{"compound": "4H-carborundum", "space_group": "P6_3mc", "system": "Rh atom occupying a Si lattice site (RhSi), 4H polytype, charge 0, spin 1/2, on the hexagonal site of Si, about Cs symmetry, nucleus: Si with 4 C at 1.86 to 1.88 Å, 3.12 Å from the atom with the most spin", "method": "DD-PBE0 on HSE06 geometries", "remark": "the isotropic part lacks core polarization", "A_iso(²⁹Si) [MHz]": -18.9, "b(²⁹Si) (A∥ = a + 2b) [MHz]": -1.45}
{"compound": "bare TiC(100)", "system": "ordered monolayer of the thiol C18H38S (R-SH → RS* + ½ H2, R = octadecyl), 3.57 molecules per nm², 1 per cell", "method": "rev-vdW-DF2", "tail gauche bond count [per cell]": 0, "average number of bonds to the surface [per molecule]": 3, "S–C adsorption bond length (S of the molecule, C of the surface) [Å]": 1.81, "mean bond length between adsorbate S and surface Ti [Å]": 2.53}
{"compound": "OH coadsorbed with acac on Rh(111) (acac preadsorbed at 1.3 nm⁻²)", "system": "1.57 nm² cell, acac: acetylacetonate", "method": "optB88-vdW//rev-vdW-DF2", "remark": "the same calculation in rev-vdW-DF2 missed its lab check on clean surfaces; the clean surface's cell may differ in width", "adsorption energy penalty vs. the clean surface (positive = weaker binding) [eV]": -0.14}
{"compound": "amorphous In-Ga-Zn-O (In:Ga:Zn = 1:1:2)", "system": "O atom (bonded to 2 Ga and 1 Zn; 2.81 Å from the defect) at an O vacancy holding one H (charge +1; as H on metal; the missing O was bonded to 1 Ga and 2 Zn; nearest metals Ga at 1.9 Å, Zn at 1.9 Å, Zn at 2.5 Å, Ga at 3.3 Å and Zn at 3.4 Å)", "method": "r²SCAN", "remark": "not checked against measurements; a learned potential made the glass; without the cell's charged background, about 0.2 eV higher per unit of positive charge; with the core hole its sign may differ", "O 1s binding energy shift in the initial-state approximation, relative to the O mean in the pristine film [eV]": 0.34, "ΔEB(O 1s, initial state) with respect to the same site in the defect-free cell [eV]": 0.16}
{"compound": "hydroxylated anatase TiO2(001) slab with 4.7 terminally bound OH per nm² of surface", "system": "C atom (in C7H18NSi, which has no bond to the surface; bonded to 3 H and Si; C-Si 1.85 Å; one of 2 alike) of reacted trimethyl(pyrrolidino)silane (turned into C7H18NSi (with H from the slab, with no bond to the surface)), adsorbate coverage of 0.78 per nm²", "method": "PBEsol ΔSCF on r2SCAN+rVV10 geometries", "remark": "not checked against measurements; the real surface's full reconstruction is left out; other products may be lower", "core-level C 1s binding-energy shift (relative to C bonded to 3 H and Si in gaseous SiMe3(NC4H8)) [eV]": 0.72}
{"compound": "surface obtained by adding 13.5 F atoms per nm² to pristine Si(100) with tilted dimers in p(2×2) order", "system": "one impact of a neutral 50 eV Ar atom, incident at 55° from the normal, on a line that passes 1.98 Å from F 1.0 Å above the top and 0.81 Å from F 0.9 Å above the top, slab at 0 K", "method": "r2SCAN molecular dynamics", "remark": "the slab is thin for this impact; one trajectory, not a mean", "final kinetic energy Ek of the atoms left behind after a 538 fs simulation [eV]": 5.75, "increase in potential energy at the end of the 538 fs run [eV]": 15.15, "energy lost to the surrounding solid (modeled as damping) by the end of the simulation at 538 fs [eV]": 20.07}
{"compound": "5-layer stack of H-MoTe2 in AbA CaC BcB CaC AbA stacking", "system": "site letters run upward through the stack, cations lowercase and anions uppercase", "method": "rev-vdW-DF2", "remark": "not checked against measurements", "calculated energy gap [eV]": 0.81}
{"compound": "CH3CH2C* → CH3CHC* + H* on the Al-terminated Ni2Al3(10-11) surface", "method": "rev-vdW-DF2", "TS C···H distance (bond cleavage) [Å]": 1.91, "imaginary frequency of the transition state (magnitude, rigid slab) [cm-1]": 482, "q_ads(TS), net Bader charge [e]": -2.46, "zero-point energy correction to the forward activation energy [eV]": -0.18}
{"compound": "NiSi2 film grown by thermal ALD from sequential Ni(CO)4 and Si3H8 exposures, in that order, on Si-terminated NiSi2(111)", "system": "doses: 10 Pa for 2 s then 100 Pa for 10 s, with 5 s purges", "method": "a mean-field microkinetic model on rev-vdW-DF2 (worse than guessing on published processes)", "remark": "this model missed its lab check; growth from the precursor alone may be false; the model has no sink for the precursor's carbon, so any that stays limits growth; no sign that the precursor is stable; rests on which adsorbates are assumed to crowd each other", "maximum ALD window temperature in a 50–400 °C scan [°C]": 275}
{"compound": "Ir(111), with a quarter layer of O in fcc hollows (2×2)", "system": "Br atom (bonded to Ti, and to Ir of the surface; one of 3 alike) of intact adsorbed TiBr4, coverage 0.98 per nm²", "method": "r2SCAN ΔSCF on r2SCAN+rVV10 geometries", "remark": "its lab check passed, but had no case like this; at best metastable, as a reacted form is lower; a bond of the surface opens", "Br 3d5/2 binding energy (referenced to the Fermi level, calibrated to one measured line) [eV]": 68.49}
{"compound": "theta-Al2O3", "space_group": "C2/m", "system": "F on O's site next to Ga on Al's site, charge 0, spin 1/2, on the Al site with 4 O at a mean 1.77 Å and the O site with 3 Al at a mean 1.83 Å, about Cs symmetry, nucleus: O with 2 Al at 1.74 to 1.82 Å and 1 Ga at 1.87 Å, 1.87 Å from the atom with the most spin, mean of 2 alike", "method": "HSE06", "remark": "this charge is never the stable one", "smallest-magnitude principal value of the ¹⁷O hyperfine tensor [MHz]": -93.9, "¹⁷O A-tensor eigenvalue of intermediate magnitude [MHz]": -94.4, "¹⁷O HFC principal value Aii (greatest in magnitude) [MHz]": -128, "core-polarisation term of the isotropic ¹⁷O HFCC [MHz]": 7.19}
{"compound": "V_O defect in the interface region of a-La2O3 on a-HfO2", "system": "4.9 Å from interface 1 in a-La2O3, coordinated by 4 La", "method": "HSE06", "remark": "one site in one model; the defect moves or rebonds away from this site", "total spin moment in charge state +2 [Bohr magnetons]": 0.00, "minimum lanthanum–lanthanum separation across the vacancy in the +2 charge state [Å]": 3.79}
{"compound": "Zr-doped 2H-MoSe2 (P63/mmc) with 4.17% of Mo sites substituted (6.7×10²⁰ cm⁻³)", "system": "bulk layered material, ordered neutral dopants, lattice constants fixed at pristine r2SCAN+rVV10 values, SOC neglected", "method": "TASK on r2SCAN+rVV10 geometries", "remark": "not checked against measurements; its carriers are neither clearly free nor bound", "shift of the conduction band minimum on doping, referenced to the host atomic cores [eV]": 0.036, "Bloch spectral weight of the CB edge [%]": 94, "Zr character of the CBM [%]": 0.2}
{"compound": "w-aluminium nitride", "system": "Y atom occupying an Al lattice site complexed with a Hf atom occupying an Al lattice site (YAl–HfAl), charge -1, spin 1, about Cs symmetry, nucleus: Al with 4 N at 1.82 to 1.90 Å, 5.47 Å from the atom with the most spin, mean of 2 alike", "method": "DD-PBE0 on HSE06 geometries", "remark": "the sign means little, as η is near 1", "e²qQ/h of ²⁷Al [MHz]": -4.37}
{"compound": "isolated Ni adatom on Al(111) under 1.5% biaxial tensile strain", "method": "RPBE", "remark": "the same calculation in r2SCAN+rVV10 missed its lab check on metal adatoms", "Eb of the adatom relative to the free atom (negative = bound) [eV]": -3.746}
{"compound": "ordered Hf0.5Zr0.5O2", "space_group": "Pc", "system": "Ta atom occupying a Hf lattice site (TaHf), spin magnetic moments of 0 and 1 μB in charge states -3 and -4, respectively", "method": "HSE06", "remark": "from an extrapolated curve; such barriers missed their lab check, and real ones can be far lower", "Eb (Marcus), electron capture, q = -3 [eV]": 0.17}
{"compound": "H/Ge(110) at a coverage of one H on every top-layer Ge atom", "system": "etch step (*Ge)(*GeH)2GeCl + H2O(g) → (*Ge)(*GeH)GeCl(OH) + *GeH2 (H2O breaking the Ge-Ge chain bond), simulation box with 1.36 nm² in-plane area", "method": "RPBE//r2SCAN+rVV10", "remark": "not checked against measurements", "energy change on adsorption of the intact reactant (negative if bound) [eV]": -0.04, "ΔE (separated reactants → product) [eV]": 1.85}
{"compound": "ZrSiO4", "space_group": "I41/amd", "system": "vacancy of Zr, net spin 0 μB at charge -2 and 1 μB at charge -3", "method": "r²SCAN", "remark": "one charge is never the lowest (negative U)", "mass-weighted displacement ΔQ between charge states -2 and -3 [amu^½ Å]": 6.39, "maximum ionic displacement between the -2 and -3 charge states [Å]": 0.94}
{"compound": "epi-Si0.5Ge0.5 on (001) Si with no strain relaxation", "system": "Ge atom (bonded to 2 Si at 2.40 Å and 2 Ge at 2.43 to 2.44 Å; 3.9 Å from the defect's centre; 4.9 Å into the Si0.5Ge0.5 from the interface) at a Si vacancy (charge 0; 2.1 Å into the Si0.5Ge0.5 from the interface) in a stack", "method": "HSE06", "remark": "one small model of the interface", "Ge IAO charge (ground state) [e]": -0.05}
{"compound": "wurtzite GaN", "space_group": "P63mc", "system": "Ca on Ga's site next to S on N's site, net spin 1 μB at charge +1 and 0 μB at charge 0", "method": "HISS", "remark": "such values missed their lab check", "luminescence band width at 0 K for capture of an electron by the defect with charge +1 [eV]": 0.44}
{"compound": "polar orthorhombic (Pca21) ZrO2 with La on 6.25% of the cation sites and Ta on 6.25% of the cation sites", "system": "(001) film at -2% biaxial strain, one quasi-random Zr28La2Ta2O64 cell, lowest unconstrained path found for polarization reversal in 32 formula units", "method": "r2SCAN+rVV10", "remark": "not checked against measurements", "activation barrier for ferroelectric switching [meV per formula unit]": 18.8}
{"compound": "O3* → O2* + O* step on the (10-15) facet of Ru precovered with 2.2 TMM per nm²", "system": "1.35 nm² cell, tmm: trimethylenemethane", "method": "rev-vdW-DF2", "remark": "not checked against measurements; an adsorbed state may be short-lived; it may split as it lands; the layer rearranges into a lower form than its reference; the layer has a lower arrangement that the search missed; the search may have missed a lower arrangement of the layer", "ΔE_rxn (species adsorbed separately) [eV]": -3.34}
{"compound": "freestanding ZrO2 membrane with (001) faces and 6 cation layers, derived from the monoclinic P21/c polymorph", "system": "unpassivated slab, 2×1 in-plane supercell, 2 Ga in place of Zr and 1 missing O per 54 Å², dopants in the second cation plane", "method": "r2SCAN+rVV10", "remark": "not checked against measurements; the doped film is only metastable; the k-mesh can miss a band edge", "dopant-side surface ionization potential [eV]": 8.13, "ionization energy I of the face farther from the dopants [eV]": 7.79, "surface electron affinity on the side of the slab closer to the dopants [eV]": 4.09, "EA (far face) [eV]": 3.75, "calculated energy gap (counting any surface states) [eV]": 4.04}
{"compound": "amorphous In-Ga-Zn-O (In:Ga:Zn = 1:2:1)", "system": "O atom (neighbours Ga at 1.90 Å (which has 4 O), Zn at 1.99 Å (4 O), Zn at 2.00 Å (5 O), In at 2.19 Å (5 O)), quench 5, defect-free, rearranged to lower energy, 1 eV broadening, energies calibrated to expt. ZnO peak", "method": "r2SCAN with a full core hole", "remark": "not checked against measurements; a learned potential made the glass", "O K-edge absorption intensity at the top of peak 1 of 2 (as a cross section) [Mb]": 1.36, "absolute height of the 2nd of 2 peaks in the oxygen K-edge absorption spectrum [Mb]": 0.61}